Simulation summary

formula; symmetry; functional; longitudinal sound velocity vl (polycrystalline) [km/s]; transverse sound velocity vt of the polycrystalline aggregate [km/s]; θD from elastic constants [K]
Ca6ZrSe8; Fm-3m; PET-OMAD-S (machine-learned potential); 4.414; 2.542; 282.4
ZrTi3Pd2; Amm2; PBEsol; 5.483; 2.778; 363.7
Rb2SCl6; Fm-3m; PET-MAD-S 1.6 (machine-learned potential); 3.073; 1.771; 194.4
Y5Sc3O4; C2; PBEsol; 5.879; 3.346; 423.6
BeRu3Ti4; Im-3m; PBEsol; 6.799; 3.754; 518.8